Calculations on Hf substituting for V (site 2 of 2) in a sheet of V2MoO8 (1 in 6) with HSE06 (remark: doubtful) yield an ionization energy of 9.57 eV.
With HSE06@PBE, we obtain for a sheet of HfSSe (space group P3m1, trigonal) (1 layer thick) an ionization energy of 6.16 eV.
Calculations on ordered Sc0.5In0.5N (110) (space group P4/mmm, tetragonal) (4.6 Å thick film) with PBE yield an ionization energy of 3.76 eV.
With PBE+D3(BJ), we obtain for a sheet of ZnSnBr6 an ionization energy of 7.10 eV.
With PBE+D3(BJ), we obtain for a sheet of gamma-InSe (space group R3m) (1 layer) an ionization energy of 5.99 eV.
With r2SCAN+rVV10, we obtain for a (001) slab of low cristobalite (SiO2) (8.5 Å thick film) an ionization energy of 8.23 eV. Experiment gives SiO2 (amorphous) an ionisation energy of 9.4 eV.
Calculations on a sheet of MoSeTe (space group R3m, rhombohedral) (2L) with LDA (remark: doubtful) yield an ionization energy of 4.30 eV.
Calculations on ordered SnS0.5Se0.5 (100) (space group Pmn21, orthorhombic) (6.2 Å thick film) with PBE yield an ionization energy of 5.10 eV.
Calculations on InAl2AsBi2 (010) (space group Cm, monoclinic) (8.9 Å thick film) with r2SCAN yield an ionization energy of 4.68 eV.
With r2SCAN+D3(BJ), we obtain for ordered Cd0.5Zn0.5Te (11-20) (space group R3m, rhombohedral) (9.0 Å thick film) an ionization energy of 5.57 eV.
With HSE06@PBE, we obtain for ilmenite-type LiAsO3 (11-20) (9.6 Å thick film) an ionization energy of 8.82 eV.
Calculations on LiSbTe2 (100) (space group P-421m, tetragonal) (7.3 Å thick film) with HSE06 yield an ionization energy of 5.37 eV.
Calculations on a sheet of Pt3S3TeSe2 with PBEsol (remark: doubtful) yield an ionization energy of 5.18 eV.
With HSE06@PBE, we obtain for a sheet of BiSbSe2Te (space group R-3m) (1 layer) an ionization energy of 5.81 eV.
With HSE06@PBE, we obtain for the (001) surface of ZnWO4 (space group P2/c) (9.8 Å film) an ionization energy of 9.05 eV.
Calculations on ordered Mg0.5Cd0.5S0.5Te0.5 (11-20) (space group R3m, rhombohedral) (6.5 Å thick film) with LDA yield an ionization energy of 5.75 eV.